Calculated properties

Formula  Case  Theory  Remark  Reaction energy for dissociation at 0 K [eV]
the gas-phase dissociation CH2OH⁺ → HOCH⁺ + H  parent molecule: hydroxymethyl radical  ωB97M-V//ωB97X-D3(BJ)  not checked against measurements  4.83